Calculated properties

- regular C-C bond with added H and OH near the interface of SiO2 on the polar faces of 4H-SiC (model 4), depth 1.1 Å in the 4H-SiC, SiO2 on Si-face (0001), interface 1: HISS (remark: one site in one model; a lower structure may be missing; the defect moves or rebonds away from this site; a nearby site is lower; a lower state of another sort isn't counted; not checked against measurements) binding energy (positive if bound) relative to a free H atom and a free OH radical (Fermi level at mid-gap of 4H-SiC) 3.21 eV